r2SCAN shifted to the HSE06 gap predicts that Ca2P2O7 (C2/m) has a direct-transition absorption onset at α = 1 × 10⁴ cm⁻¹ of 7.83 eV, a computed onset–gap separation (E_onset − E_gap) of 0.66 eV, a direct-transition absorption onset at α = 10 × 10⁴ cm⁻¹ of 8.67 eV, an α at 589 nm (direct transitions only) of 0.00 per μm and a η_max of an ideal 0.5 μm thick solar cell (direct transitions only) of 0.0 %. HSE06 gives orthorhombic Au4InBi (Cmcm) a computed E_gap of 0.00 eV. r2SCAN+U predicts that tetragonal Sr2MnIrO6 (I4/m) has a largest local spin moment inside an integration sphere of 3.35 μ_B. r2SCAN with spin–orbit coupling predicts that orthorhombic YAgS2 (Imma) has a magnitude of the valence-band spin splitting of 0.00 meV, a VB spin-splitting coefficient α of 0.00 eV Å, a conduction-band spin splitting of 0.00 meV and a spin-splitting coefficient α for conduction electrons of 0.00 eV Å. r2SCAN predicts that tetragonal La6FeIn2 (I4/mmm) has an In 5s PDOS per atom integrated over occupied states of 1.2, a mean energy of the filled indium 5s states measured from the Fermi level of -4.93 eV, an In 5p PDOS per atom integrated over occupied states of 2.3 and a mean energy of the filled indium 5p states measured from the Fermi level of -0.93 eV. r2SCAN+rVV10 predicts that triclinic TlHfPS5 (P-1) has a stiffness coefficient c44 of 9.1 GPa, a stiffness coefficient c55 of 8.7 GPa, a stiffness coefficient c66 of 8.2 GPa, a stiffness coefficient c14 of 4.6 GPa, a stiffness coefficient c15 of 1.0 GPa and a stiffness coefficient c16 of 2.7 GPa. r2SCAN predicts that monoclinic RhAl4 (C2/c) has a mean atomic volume of 15.9 A^3/atom. r2SCAN gives tetragonal Cr6MnFe (P4/mmm) a real part ε1 of the complex permittivity for 633 nm light of 14 and an imaginary dielectric function ε2(633 nm) of 25. r2SCAN gives orthorhombic La2RhPd (Amm2) a D(EF) of 0.58 per eV per atom. r2SCAN predicts that MoNiRh2 (Pmmn) has a D(EF) of 0.71 per eV per atom. r2SCAN predicts that orthorhombic CaFe2PN (Cmcm) has an electric field gradient (EFG) Vzz at phosphorus nuclei of 1.08 ×10²¹ V/m², a P-site field-gradient asymmetry parameter of 0.77, an electric field gradient (EFG) Vzz at nitrogen nuclei of -1.02 ×10²¹ V/m², a N-site field-gradient asymmetry parameter of 0.27, a magnitude of e²qQ/h at the N site of 0.506 MHz and a highest ν_NQR(N) of 0.414 MHz. r2SCAN predicts that cubic Y3ZnC (Pm-3m) has an interband contribution to ε2 at 3 eV of 12 and an interband contribution to ε2 at 5 eV of 5.7. r2SCAN gives Ba5AgAu (P21/m) a D(EF) of 0.89 per eV per atom. r2SCAN predicts that Hf2CuGa3 (Cm) has a formation energy from the elements of -0.49 eV atom⁻¹. r2SCAN predicts that tetragonal NbAuZn2 (P4/mmm) has a Nb 4d projected DOS at the Fermi level (states/eV per Nb atom) of 0.73, an Au 5d projected DOS at the Fermi level (states/eV per Au atom) of 0.065 and a Zn 3d projected DOS at the Fermi level (states/eV per Zn atom) of 0.011. r2SCAN+rVV10 predicts that InSb3Te6 (P21/m) has a stiffness coefficient c44 of 8.8 GPa, a stiffness coefficient c55 of 13.7 GPa, a stiffness coefficient c66 of 4.7 GPa, a stiffness coefficient c15 of -10.5 GPa, a stiffness coefficient c25 of -6.1 GPa and a stiffness coefficient c35 of -5.6 GPa.